Simulation summary

| Compound | Symmetry | Functional | Shortest distance between two atoms [Å] |
|---|---|---|---|
| Ti2SiTe6 | C2/m | DFT-PBE | 2.720 |